Calculated properties

compound, space group, system, theory, remark, result
a-HfO₂ (6.7 OH/nm²), -, "reaction [C4H9S]* + Hf(NEtMe)4 → NEtMe* + [C4H9S]Hf(NEtMe)3 (Hf(NEtMe)4 = tetrakis(ethylmethylamido)hafnium) at a full inhibitor layer of butanethiol (bound by BuSH + OH* → C4H9S* + H2O; 3.3 per nm²), less one molecule per cell,, 1.19 nm² supercell, gas pressure 10 Pa", transition-state theory on HSE06-D3(BJ)//r2SCAN+rVV10, not checked against measurements; an unconfirmed saddle; one patch of a glass that a learned potential made; the separated products may be too high; with estimated vibrations, "log10 of net reaction events per site per second at 150 °C, disregarding competing reactions -16.3; log10 of net reaction events per site per second at 250 °C, disregarding competing reactions -12.8; log10 of net reaction events per site per second at 350 °C, disregarding competing reactions -10.5"
w-Zn₀.₆₇Mg₀.₃₃O containing uncompensated V_O at 6.25% of the O sites, -, "0 GPa, Zn₃₂Mg₁₆O₄₅ quasirandom supercell, single configuration, one polar domain", r2SCAN+rVV10, not checked against measurements, "piezoelectric modulus e33 1.37 C/m2; piezoelectric modulus e31 -0.55 C/m2; piezoelectric modulus e15 -0.38 C/m2; piezoelectric modulus e31,f of a laterally clamped film -1.29 C/m2"
an isolated pair of neutral Ga and Os atoms, -, "lowest electronic state found, head-on collision, by centre-of-mass energy", scalar-relativistic r2SCAN, "not checked against measurements; lacks spin-orbit coupling, which matters here", distance of closest approach at 1 eV 1.827 Å; distance of closest approach at 3 eV 1.745 Å; distance of closest approach at 10 eV 1.584 Å; distance of closest approach at 30 eV 1.378 Å; distance of closest approach at 100 eV 1.116 Å
isolated slab with 5 metal-atom layers built from bulk ferroelectric Pca21 ZrO₂ in the (111) orientation, -, "polar axis along c, under +1.5% biaxial strain, 1 OH⁻ adsorbed on the positive surface and 1 H⁺ on the negative surface per 47 Å² cell", r2SCAN+rVV10, not checked against measurements, ⟨dM–O⟩ for μ_2-O at the negative polar surface 2.02 Å; mean Bader charge qB of oxygen with 2 cation neighbours at the negatively polarised face -1.28 e; ⟨dM–O⟩ for μ_3-O at the negative polar surface 2.18 Å; mean Bader charge qB of oxygen with 3 cation neighbours at the negatively polarised face -1.34 e; ⟨dM–O⟩ for μ_4-O at the negative polar surface 2.21 Å; mean Bader charge qB of oxygen with 4 cation neighbours at the negatively polarised face -1.34 e
"InGaZnO₄:Zr (R3m, 11.1% substitution on the Zn site, [Zr] = 1.4×10²¹ cm⁻³)", -, "Ga/Zn layer-ordered crystal, periodic neutral dopants, pristine r2SCAN cell, no SOC", r2SCAN, not checked against measurements, EF − EC (undoped host with the same number of electrons in jellium) 1.888 eV
clean (111) surface of aluminum, -, "F atom (in F5Mo; bonded to Mo, and to Al of the surface; one of 4 alike) of the adsorbed product of the step MoF6 → MoF5* + F*, surface coverage 0.91 nm⁻²", PBEsol ΔSCF on r2SCAN+rVV10 geometries, not checked against measurements; the product may have lower forms, F 1s binding energy plus the adsorbate-free surface's work function minus the 1s binding energy of F bonded to Mo in gaseous MoF₆ -3.66 eV
gaseous VO(OMe)2, -, name: dimethoxooxovanadium, CCSD(T)//ωB97X-D3(BJ), not checked against measurements; spin-contaminated, EA_vert 0.60 eV
scandium trialuminide, Pm3̄m, "chlorine trapped by the scandium vacancy, Cl in 12-fold Al coordination", r2SCAN, -, Bader charge on Cl -1.09 e; V_Bader(Cl) 19.5 Å^3
gaseous SiMe(SiH3), -, name: methyl(silyl)silicon, r2SCAN-D4//ωB97X-D3(BJ), not checked against measurements, ionization energy without geometry relaxation 8.00 eV; IE_ad 7.47 eV; EA_vert 1.33 eV; adiabatic electron affinity (AEA) 1.54 eV; E(neutral) − E(anion) at the anion's equilibrium geometry 1.63 eV
gaseous SnCl3(dmae), -, name: trichloro(2-dimethylaminoethoxo)tin, ωB97X-D3(BJ), -, shortest centre–ligand Sn–Cl bond distance 2.316 Å; max. central atom-ligand distance d(Sn-Cl) 2.327 Å; Sn–O distance 1.964 Å; Sn–N distance 2.352 Å; min ∠Cl-Sn-Cl 96 degrees; largest ∠Cl–Sn–Cl 111 degrees
"near-interface trivalent silicon (two Si back bonds, one O back bond), Al₂O₃ on Si(001)", -, "0.6 Å into the Si from interface 2, the lower (001) face of Si against Al2O3, total charge 0, reaction: Si• + H2O → Si-OH + H", LC-ωPBE, "one path at one site in one model; a route with other bond changes is lower; the released atom ends up bonded, not free; an end point may not be fully relaxed; not checked against measurements", saddle-point energy relative to the neutral dangling bond and H₂O at infinite separation 0.90 eV
V_O near an interface of Hf₀.₅Zr₀.₅O₂/SiO₂/Si(001), -, "0.1 Å into the amorphous Hf0.5Zr0.5O2 from interface 2, the first interface of SiO2 with Hf0.5Zr0.5O2, total charge 0, reaction: the O vacancy + H2 → 2 H on its cations", HSE06, one path at one site in one model; an end point may not be fully relaxed; not checked against measurements, "initial-state energy on the reaction path, measured from the bare neutral site and isolated H₂ 1.19 eV; TS energy referenced to the separated reactants, neutral site and gas-phase H₂ 1.40 eV; ΔEFS vs. neutral site + H₂(g) -0.59 eV"
gas-phase dissociation AlHEt2 → AlEt2 + H, -, -, CCSD(T)//ωB97X-D3(BJ), not checked against measurements, D_0 3.61 eV
gaseous InF(NH2)2⁺, -, "doublet, cation of: diamidofluoroindium", ωB97X-D3(BJ), -, Hirshfeld charge q(In) 0.98 e; Hirshfeld charge q(F) -0.29 e; algebraically smallest sum of Hirshfeld atomic charges over one amido ligand -0.04 e; highest net Hirshfeld charge of any amide (NH2) ligand 0.36 e; spin population (Hirshfeld) of the indium atom 0.03; spin population (Hirshfeld) of the fluorine atom 0.00
HfO₂/SiO₂/Si(110), -, Si atom (bonded to 3 O at 1.62 to 1.64 Å and 1 Si at 2.31 Å; 1.3 Å from the defect's centre; 2.1 Å into the amorphous SiO2 from the Si/SiO2 interface at the channel's upper face) at an O vacancy (charge 0; 2.5 Å into the amorphous SiO2 from the Si/SiO2 interface at the channel's upper face) in a stack, PBEsol ΔSCF on HSE06 geometries, atoms' shifts narrowly missed their lab check; one small model of the interface; the frozen core made Si's shifts 12% too large in test molecules, "Si 2p chemical shift relative to the same atom in the absence of the defect -0.54 eV; Si 2p binding-energy shift excluding final-state screening, vs. the same atom with no defect -0.19 eV; final-state relaxation contribution to the Si 2p BE shift vs. the same atom with no defect -0.35 eV"
C on Si's site near the interface of nitrided SiO2 on 4H-SiC(11-20), -, "0.9 Å into the 4H-SiC from interface 2, at a site bonded to 1 C + 2 N + 1 O", HSE06, one site in one model; shallow levels aren't counted, charge state of lowest formation energy for EF from Ev to Ec of 4H-SiC 0.00 e
an isolated pair of neutral He and Zn atoms, -, "lowest electronic state found, classical scattering by the repulsive part of the potential, by centre-of-mass energy", scalar-relativistic MP2, not checked against measurements, momentum-transfer cross section at 100 eV 1.25 Å²; momentum-transfer cross section at 300 eV 0.587 Å²; momentum-transfer cross section at 1000 eV 0.230 Å²; momentum-transfer cross section at 3000 eV 0.0832 Å²
amorphous oxide with a metal composition of In:Ga:Zn = 3:2:1, -, "Ga atom (bonded to 4 O; 3.26 Å from the defect) at an O vacancy holding two H (charge 0; as two H on metals; the missing O was bonded to 2 In and 1 Zn; nearest metals In at 2.0 Å, Zn at 2.3 Å, In at 2.4 Å, Ga at 2.8 Å and Ga at 3.4 Å)", r2SCAN, not checked against measurements; a learned potential made the glass; with the core hole its sign may differ, initial-state chemical shift of the Ga 1s binding energy from its mean in the defect-free film 0.34 eV; initial-state Ga 1s core-level shift (CLS) from the same atom's binding energy in the pristine structure 0.17 eV
AlH(CH₃)F* → AlH(CH₃)* + F* on the Al-terminated RuAl(100) surface, -, -, RPBE//rev-vdW-DF2, -, "ETS − EIS, with the adsorbed reactant as initial state 0.97 eV; apparent activation energy relative to the gas-phase reactant -0.81 eV"
gas-phase dissociative electron attachment e⁻ + Sn(NMe2)4 → Sn(NMe2)3⁻ + NMe2, -, -, r2SCAN-D4//ωB97X-D3(BJ), not checked against measurements, thermochemical reaction threshold ΔE(0 K) -0.19 eV
polar Pca2₁ phase of HfO₂ with 6.25 cat.% Ti, -, "on a (111) polar-phase template at 0% epitaxial strain, in its own energetically favored orientation, one Hf₃₀Ti₂O₆₄ quasirandom configuration", HSE06 on r2SCAN+rVV10 geometries, not checked against measurements, calculated band-gap energy (counting any defect levels) 4.68 eV
gaseous IrF4⁻, -, anion of: iridium tetrafluoride, ωB97M-V//ωB97X-D3(BJ), -, ground-state spin multiplicity (2S + 1) 3
amorphous oxide with a metal composition of In:Ga:Zn = 1:3:2, -, "O atom (bonded to 3 Ga at 1.86 to 1.90 Å), non-defective cell, melt-quench realization 3", HSE06 on r2SCAN geometries, such values missed their lab check; a learned potential made the glass, ¹⁷O NMR quadrupolar coupling parameter C_Q 6.10 MHz
dinickel silicide, Pnma, migration of the fluorine interstitial, RPBE on rescaled r2SCAN geometries, not checked against measurements, migration energy for three-dimensional diffusion excluding zero-point energy 0.63 eV; Em for 3D diffusion (incl. r2SCAN ZPE) 0.60 eV